Mg 2p3/2 core electrons in wurtzite-derived Mg₂SbN₃ was studied in HSE, where its binding energy EB (E_VBM = 0) equals 47.28 eV.